Simulation summary

Crystal  Symmetry  Theory  Enthalpy of formation [eV per atom]
ZrLiSi  P-6m2  LDA  -0.5
Sc2S  P6_3mc  r²SCAN  -1.4